Relaxed structures from a DFT study of As on Ga's site at the Ga core of the perfect 60° dislocation in GaP (F-43m)

They can include metastable forms and reference structures, such as a clean host or a free molecule. Learned potentials proposed many of the starting structures, and made any amorphous part.

The defect in the dipole's cell (AsGa287P288), relaxed in r2SCAN:
576
Lattice="18.2202 -18.9769 -0.8794 21.7806 18.9769 0.4988 0 0 15.4207" pbc="T T T"
P 23.817 -0.414 -0.208
P 22.118 -3.564 0.006
Ga 17.617 -2.767 -0.012
Ga 24.331 -2.75 0.006
P 20.066 -6.721 0.145
Ga 22.283 -5.931 0.127
P 15.468 -3.607 0.068
P 19.856 -16.207 0.187
Ga 15.507 -15.417 0.237
Ga 22.145 -15.409 0.189
P 22.3 -13.036 0.216
Ga 24.573 -12.274 0.236
Ga 17.866 -12.248 0.241
P 17.905 -9.887 0.243
P 24.623 -9.875 0.214
Ga 20.121 -9.087 0.203
P 26.882 -6.639 0.191
Ga 15.634 -5.955 0.202
P 29.176 -3.277 0.17
P 15.65 -13.059 0.298
Ga 26.876 -9.067 0.255
Ga 29.135 -5.747 0.256
P 10.661 -0.66 0.262
Ga 13.522 -9.123 0.356
P 13.468 -6.795 0.359
Ga 11.186 -2.929 0.383
Ga 31.642 -2.643 0.444
P 11.323 -9.902 0.478
Ga 9.107 -6.131 0.586
P 38.9 -0.419 0.629
P 32.316 -0.333 0.608
Ga 34.606 0.413 0.632
P 6.883 -6.783 0.693
P 9.096 -3.843 0.705
Ga 4.983 -2.748 0.84
P 35.067 2.752 0.791
Ga 30.902 3.813 0.933
Ga 33.112 6.763 0.915
P 5.522 -0.429 1.033
Ga 7.87 0.299 1.042
Ga 1.18 0.424 1.007
P 30.879 6.106 1.015
P 8.489 2.632 1.107
Ga 28.665 9.882 1.126
As 29.118 0.829 1.168
P 28.705 3.082 1.217
Ga 10.91 3.319 1.233
P 10.88 5.777 1.214
Ga 26.484 6.823 1.225
P 13.132 9.087 1.234
P 26.456 9.143 1.23
P 24.328 5.956 1.324
Ga 13.124 6.66 1.285
P 19.873 9.08 1.333
Ga 15.388 9.876 1.303
Ga 22.088 9.887 1.312
P 22.146 12.249 1.335
P 15.451 12.269 1.303
Ga 17.723 13.035 1.347
Ga 24.362 13.069 1.298
P 15.621 2.728 1.416
Ga 17.834 3.544 1.448
Ga 24.456 3.606 1.384
P 17.692 5.915 1.365
Ga 19.909 6.714 1.365
P 17.92 15.404 1.403
P 24.535 15.424 1.372
Ga 20.207 16.215 1.414
P 13.863 -0.512 1.498
P 22.309 2.756 1.471
Ga 16.011 0.37 1.598
P 20.521 -0.42 1.692
P 27.173 -0.255 1.737
Ga 22.685 0.41 1.685
P 18.757 -3.572 1.937
Ga 20.943 -2.768 1.904
P 25.588 -3.469 1.978
Ga 14.346 -2.811 1.977
Ga 27.85 -2.607 2.023
Ga 18.788 -15.403 2.122
Ga 21.195 -12.24 2.144
P 21.247 -9.866 2.132
Ga 23.488 -9.077 2.131
P 16.743 -6.743 2.129
P 23.457 -6.69 2.069
Ga 18.933 -5.932 2.065
Ga 25.696 -5.869 2.093
P 16.541 -16.23 2.153
P 18.953 -13.038 2.162
Ga 14.588 -12.248 2.237
P 27.996 -9.913 2.2
Ga 16.805 -9.096 2.175
P 30.265 -6.612 2.211
P 14.608 -9.907 2.269
Ga 12.371 -6.032 2.302
Ga 32.556 -5.885 2.344
P 12.256 -3.713 2.289
Ga 10.226 -9.16 2.429
P 32.711 -3.498 2.391
P 10.201 -6.856 2.487
Ga 35.06 -2.755 2.454
Ga 31.338 0.71 2.488
Ga 5.844 -5.967 2.645
P 35.576 -0.42 2.568
Ga 37.866 0.404 2.565
P 5.933 -3.63 2.743
Ga 8.146 -2.97 2.672
Ga 34.081 3.627 2.729
P 31.855 2.958 2.843
P 34.161 5.958 2.821
P 2.212 -0.398 2.927
P 8.765 -0.704 2.994
Ga 4.504 0.413 2.959
P 5.013 2.753 2.993
Ga 7.365 3.476 3.029
P 7.465 5.875 3.049
Ga 29.794 6.835 2.978
P 29.771 9.143 3.03
P 27.595 6.085 3.136
Ga 9.75 6.629 3.12
Ga 12.007 9.927 3.141
P 12.171 2.612 3.199
Ga 27.622 3.777 3.175
P 14.302 5.888 3.236
P 16.518 9.079 3.24
P 23.182 9.096 3.234
Ga 25.374 9.92 3.173
P 25.412 12.258 3.212
Ga 12.62 0.241 3.316
P 25.545 2.827 3.339
Ga 14.407 3.496 3.304
P 21.033 5.925 3.3
Ga 16.54 6.696 3.279
Ga 23.222 6.742 3.255
Ga 18.758 9.868 3.261
P 18.825 12.239 3.272
Ga 21.066 13.043 3.271
P 21.263 15.405 3.331
Ga 23.511 16.24 3.315
P 18.998 2.75 3.401
Ga 21.183 3.565 3.383
P 17.191 -0.426 3.574
P 23.87 -0.397 3.641
Ga 19.363 0.395 3.579
Ga 25.999 0.522 3.633
Ga 17.617 -2.767 3.843
P 15.469 -3.607 3.923
P 22.125 -3.556 3.86
Ga 24.339 -2.741 3.868
P 19.855 -16.207 4.041
Ga 22.144 -15.41 4.042
P 20.069 -6.718 4
P 26.878 -6.641 4.045
Ga 22.287 -5.925 3.981
P 29.158 -3.288 4.027
Ga 15.492 -15.418 4.087
P 22.299 -13.036 4.071
Ga 24.572 -12.275 4.09
Ga 17.862 -12.248 4.095
P 17.905 -9.887 4.098
P 24.622 -9.876 4.069
Ga 20.122 -9.085 4.057
Ga 26.875 -9.069 4.107
Ga 15.634 -5.954 4.057
Ga 29.129 -5.755 4.106
P 10.662 -0.659 4.12
P 15.644 -13.06 4.151
Ga 13.524 -9.121 4.211
P 13.469 -6.794 4.213
Ga 11.186 -2.929 4.239
P 11.327 -9.899 4.334
Ga 31.597 -2.63 4.299
Ga 9.107 -6.132 4.441
P 6.884 -6.784 4.548
P 38.9 -0.421 4.478
P 32.135 -0.286 4.46
Ga 34.505 0.432 4.474
P 9.096 -3.844 4.561
P 35.04 2.757 4.643
Ga 4.985 -2.749 4.695
Ga 30.892 3.809 4.829
Ga 33.117 6.765 4.774
P 5.527 -0.43 4.887
Ga 7.875 0.299 4.897
Ga 1.18 0.424 4.859
P 30.892 6.104 4.877
P 8.491 2.632 4.962
P 28.74 3.017 5.042
Ga 28.667 9.88 4.982
Ga 10.911 3.319 5.088
P 10.88 5.777 5.068
Ga 13.124 6.66 5.14
Ga 26.49 6.819 5.081
P 13.131 9.087 5.089
P 26.458 9.14 5.085
P 17.692 5.914 5.221
P 24.329 5.961 5.184
Ga 19.909 6.713 5.222
P 19.873 9.079 5.189
Ga 15.387 9.876 5.158
Ga 22.089 9.886 5.169
P 22.147 12.247 5.19
P 15.452 12.269 5.156
Ga 17.723 13.034 5.201
Ga 24.363 13.067 5.156
P 24.537 15.423 5.228
P 15.621 2.728 5.272
P 22.305 2.756 5.33
Ga 17.835 3.544 5.305
Ga 24.447 3.614 5.262
P 17.919 15.402 5.254
Ga 20.206 16.213 5.266
P 13.863 -0.512 5.354
P 20.531 -0.419 5.542
Ga 16.011 0.37 5.455
Ga 22.7 0.41 5.53
P 27.155 -0.334 5.589
P 18.759 -3.57 5.792
P 25.573 -3.507 5.837
Ga 14.347 -2.811 5.832
Ga 20.946 -2.766 5.759
P 23.447 -6.704 5.925
Ga 18.936 -5.93 5.919
Ga 27.828 -2.654 5.893
Ga 29.051 0.881 5.864
P 16.531 -16.231 6.002
Ga 18.782 -15.405 5.973
P 18.949 -13.04 6.015
Ga 21.191 -12.244 5.998
P 21.242 -9.872 5.987
Ga 16.808 -9.093 6.031
Ga 23.482 -9.087 5.986
P 16.746 -6.74 5.984
Ga 25.683 -5.892 5.951
Ga 14.596 -12.24 6.095
P 14.613 -9.901 6.124
P 27.996 -9.912 6.054
P 30.264 -6.61 6.064
P 12.257 -3.714 6.145
Ga 12.372 -6.032 6.158
Ga 32.554 -5.879 6.193
P 32.709 -3.487 6.23
Ga 10.227 -9.16 6.285
P 10.202 -6.856 6.342
Ga 35.058 -2.75 6.301
P 35.545 -0.411 6.388
Ga 37.848 0.405 6.399
Ga 5.845 -5.969 6.5
Ga 8.145 -2.971 6.528
Ga 31.351 0.694 6.507
P 5.933 -3.631 6.598
Ga 34.097 3.643 6.601
P 31.897 2.961 6.718
P 34.172 5.971 6.682
P 2.217 -0.398 6.776
Ga 4.507 0.413 6.81
P 5.013 2.753 6.846
Ga 29.801 6.834 6.834
P 8.763 -0.705 6.851
Ga 7.365 3.476 6.883
P 7.465 5.875 6.904
P 29.773 9.142 6.886
Ga 27.645 3.775 6.987
P 27.602 6.082 6.991
Ga 9.75 6.63 6.975
Ga 12.007 9.928 6.995
Ga 25.377 9.913 7.031
P 12.171 2.611 7.054
P 14.301 5.888 7.091
Ga 16.539 6.696 7.134
Ga 23.225 6.743 7.115
P 16.518 9.078 7.093
P 23.183 9.096 7.092
Ga 18.758 9.867 7.115
P 18.826 12.238 7.125
P 25.413 12.253 7.068
Ga 21.066 13.042 7.125
Ga 12.619 0.24 7.172
P 25.568 2.809 7.186
Ga 14.406 3.496 7.159
Ga 21.184 3.562 7.243
P 21.035 5.924 7.157
P 21.265 15.405 7.183
Ga 23.513 16.241 7.168
P 18.999 2.75 7.258
P 17.197 -0.425 7.428
Ga 19.372 0.396 7.432
P 23.849 -0.412 7.502
Ga 25.978 0.484 7.476
P 22.121 -3.562 7.716
Ga 17.619 -2.766 7.698
Ga 24.337 -2.755 7.724
Ga 22.284 -5.931 7.838
P 15.47 -3.606 7.779
P 19.853 -16.207 7.891
Ga 15.503 -15.417 7.948
Ga 22.143 -15.41 7.895
P 22.298 -13.037 7.925
Ga 24.572 -12.276 7.944
P 24.621 -9.878 7.924
Ga 20.121 -9.087 7.913
P 20.067 -6.72 7.855
P 26.879 -6.646 7.901
Ga 15.635 -5.953 7.912
P 29.167 -3.29 7.887
P 15.649 -13.058 8.008
Ga 17.865 -12.248 7.951
P 17.905 -9.887 7.953
Ga 26.875 -9.071 7.964
Ga 29.132 -5.755 7.964
P 10.661 -0.661 7.974
Ga 13.525 -9.12 8.067
P 13.47 -6.793 8.069
Ga 11.186 -2.93 8.094
P 11.328 -9.898 8.191
Ga 31.628 -2.637 8.16
Ga 9.107 -6.133 8.297
P 38.902 -0.418 8.312
Ga 34.577 0.424 8.349
P 6.884 -6.787 8.404
P 9.096 -3.845 8.416
P 32.271 -0.318 8.367
P 35.061 2.759 8.507
Ga 4.984 -2.748 8.55
Ga 33.117 6.767 8.633
P 5.523 -0.429 8.742
Ga 1.181 0.424 8.702
Ga 30.901 3.806 8.684
P 30.893 6.103 8.737
Ga 7.87 0.299 8.753
P 8.489 2.632 8.816
Ga 28.667 9.877 8.838
P 28.744 3.006 8.888
Ga 10.91 3.319 8.943
P 10.879 5.777 8.923
Ga 26.498 6.802 8.941
P 13.131 9.087 8.943
P 26.461 9.128 8.943
P 24.335 5.95 9.038
Ga 13.123 6.66 8.995
P 19.872 9.08 9.044
Ga 15.387 9.876 9.009
Ga 22.087 9.888 9.024
P 22.146 12.249 9.046
P 15.451 12.269 9.004
Ga 24.362 13.069 9.009
P 15.62 2.728 9.127
Ga 24.467 3.6 9.111
P 17.691 5.915 9.076
Ga 19.908 6.714 9.077
Ga 17.723 13.035 9.051
P 17.921 15.404 9.099
P 24.535 15.424 9.082
Ga 20.208 16.215 9.116
P 13.863 -0.512 9.208
P 22.317 2.753 9.184
Ga 17.833 3.544 9.16
Ga 16.011 0.37 9.308
P 20.531 -0.42 9.401
P 27.167 -0.336 9.444
Ga 22.701 0.407 9.395
P 18.758 -3.571 9.647
Ga 20.945 -2.768 9.615
P 25.575 -3.51 9.693
Ga 14.347 -2.811 9.687
Ga 27.832 -2.653 9.749
Ga 29.093 0.854 9.683
Ga 18.792 -15.403 9.829
P 21.243 -9.871 9.842
Ga 23.483 -9.087 9.842
P 16.745 -6.741 9.84
P 23.448 -6.705 9.78
Ga 18.935 -5.931 9.775
Ga 25.684 -5.894 9.806
P 16.548 -16.229 9.859
P 18.954 -13.039 9.871
Ga 21.194 -12.243 9.854
P 27.996 -9.914 9.91
Ga 16.808 -9.093 9.886
P 30.266 -6.614 9.921
Ga 14.597 -12.24 9.951
P 14.613 -9.901 9.98
Ga 12.372 -6.033 10.013
Ga 32.559 -5.894 10.047
P 12.256 -3.714 10
Ga 10.226 -9.161 10.141
P 32.728 -3.512 10.084
P 10.201 -6.856 10.198
Ga 35.077 -2.756 10.156
P 35.627 -0.426 10.242
Ga 37.896 0.403 10.254
Ga 31.397 0.678 10.344
Ga 5.843 -5.967 10.354
Ga 8.144 -2.971 10.383
P 5.931 -3.629 10.453
Ga 34.096 3.641 10.458
P 34.174 5.969 10.538
P 2.209 -0.395 10.63
P 31.896 2.957 10.579
P 8.762 -0.704 10.706
Ga 4.501 0.413 10.665
P 5.011 2.753 10.701
Ga 7.364 3.476 10.738
Ga 29.801 6.831 10.691
P 29.772 9.139 10.743
P 7.465 5.875 10.759
Ga 9.749 6.628 10.831
P 12.17 2.612 10.909
Ga 27.669 3.737 10.87
P 14.3 5.889 10.946
P 27.611 6.055 10.851
P 16.517 9.08 10.948
P 23.182 9.094 10.944
Ga 12.006 9.927 10.851
Ga 25.375 9.916 10.879
P 25.412 12.256 10.921
Ga 12.619 0.241 11.026
P 25.577 2.799 11.045
Ga 14.405 3.496 11.014
P 21.034 5.924 11.009
Ga 16.539 6.697 10.988
Ga 23.225 6.74 10.965
Ga 18.757 9.87 10.969
P 18.823 12.241 10.979
Ga 21.064 13.046 10.98
P 21.262 15.409 11.037
Ga 23.51 16.243 11.023
P 18.999 2.75 11.111
Ga 21.186 3.562 11.093
P 17.191 -0.426 11.282
Ga 19.363 0.395 11.285
Ga 26.007 0.477 11.344
P 23.866 -0.411 11.363
P 15.469 -3.607 11.634
P 22.121 -3.562 11.571
Ga 17.617 -2.767 11.553
Ga 24.338 -2.756 11.579
P 20.067 -6.72 11.711
Ga 22.284 -5.931 11.692
P 29.174 -3.286 11.742
P 19.858 -16.207 11.75
Ga 15.511 -15.416 11.802
Ga 22.145 -15.41 11.752
P 22.3 -13.036 11.781
Ga 24.573 -12.276 11.8
Ga 17.868 -12.247 11.806
P 17.906 -9.886 11.809
P 24.622 -9.878 11.779
Ga 20.122 -9.086 11.768
Ga 26.876 -9.07 11.819
P 26.881 -6.645 11.757
Ga 15.634 -5.954 11.767
Ga 29.134 -5.75 11.819
P 10.661 -0.66 11.829
P 15.653 -13.058 11.863
Ga 13.523 -9.123 11.922
P 13.469 -6.795 11.924
Ga 11.186 -2.929 11.949
P 11.326 -9.902 12.046
Ga 31.649 -2.651 12.004
Ga 9.106 -6.131 12.152
P 32.371 -0.357 12.159
P 38.911 -0.419 12.183
Ga 34.64 0.415 12.179
P 6.883 -6.783 12.258
P 9.096 -3.843 12.271
Ga 4.982 -2.747 12.405
P 35.073 2.757 12.358
Ga 30.88 3.79 12.542
Ga 33.113 6.761 12.487
P 5.519 -0.428 12.597
Ga 7.868 0.299 12.607
Ga 1.186 0.424 12.566
P 30.889 6.091 12.593
P 8.488 2.632 12.672
Ga 28.664 9.882 12.689
P 28.743 2.951 12.794
Ga 10.909 3.319 12.799
P 10.879 5.777 12.779
Ga 26.491 6.811 12.781
P 13.131 9.087 12.8
P 26.458 9.135 12.79
P 17.691 5.916 12.93
P 24.332 5.95 12.888
Ga 13.123 6.66 12.851
Ga 19.908 6.714 12.93
P 19.871 9.081 12.899
Ga 15.388 9.875 12.867
Ga 22.087 9.889 12.877
P 15.452 12.266 12.865
P 22.144 12.25 12.9
Ga 17.723 13.033 12.91
Ga 24.361 13.07 12.863
P 24.533 15.426 12.937
P 15.62 2.728 12.982
P 22.312 2.754 13.036
Ga 17.834 3.544 13.013
Ga 24.464 3.599 12.961
P 17.925 15.402 12.962
Ga 20.211 16.216 12.975
P 13.863 -0.512 13.064
P 20.522 -0.422 13.249
Ga 16.011 0.37 13.164
Ga 22.688 0.407 13.237
P 27.176 -0.341 13.329
P 18.757 -3.572 13.502
P 25.572 -3.513 13.548
Ga 14.347 -2.811 13.543
Ga 20.943 -2.769 13.469
P 23.446 -6.707 13.635
Ga 18.934 -5.932 13.63
Ga 27.825 -2.648 13.597
P 16.547 -16.23 13.718
Ga 18.792 -15.404 13.687
P 18.954 -13.04 13.727
Ga 21.194 -12.244 13.709
P 21.242 -9.872 13.698
Ga 16.808 -9.094 13.741
Ga 23.483 -9.088 13.696
P 16.745 -6.742 13.695
Ga 25.681 -5.894 13.66
Ga 29.142 0.781 13.661
Ga 14.597 -12.242 13.805
P 14.613 -9.902 13.835
P 27.996 -9.911 13.766
P 30.266 -6.609 13.778
Ga 12.372 -6.032 13.868
Ga 32.559 -5.891 13.907
P 12.256 -3.713 13.855
P 32.728 -3.507 13.947
Ga 10.225 -9.158 13.994
Ga 35.076 -2.756 14.014
P 10.201 -6.854 14.053
P 35.614 -0.425 14.116
Ga 37.888 0.402 14.122
Ga 31.476 0.626 14.082
Ga 5.843 -5.967 14.209
Ga 8.143 -2.97 14.238
P 5.931 -3.629 14.308
Ga 34.1 3.638 14.306
P 31.906 2.926 14.414
P 34.175 5.966 14.391
P 2.21 -0.396 14.493
Ga 4.502 0.414 14.524
Ga 29.789 6.842 14.533
P 8.762 -0.703 14.56
P 5.012 2.753 14.559
Ga 7.364 3.477 14.595
P 7.465 5.876 14.615
P 29.77 9.148 14.595
Ga 27.643 3.79 14.681
P 27.591 6.095 14.704
Ga 9.75 6.63 14.687
Ga 12.007 9.93 14.708
Ga 25.375 9.916 14.733
P 12.171 2.612 14.764
P 14.301 5.888 14.801
Ga 16.539 6.697 14.844
Ga 23.224 6.742 14.816
P 16.518 9.08 14.805
P 23.182 9.095 14.798
Ga 18.757 9.869 14.826
P 18.824 12.24 14.838
P 25.411 12.256 14.775
Ga 21.064 13.045 14.837
Ga 12.62 0.241 14.881
P 25.571 2.802 14.895
Ga 14.406 3.496 14.869
Ga 21.184 3.562 14.946
P 21.034 5.924 14.863
P 21.262 15.408 14.897
Ga 23.51 16.242 14.88
P 18.998 2.75 14.966
P 17.193 -0.426 15.138
Ga 19.366 0.395 15.141
Ga 25.944 0.463 15.169
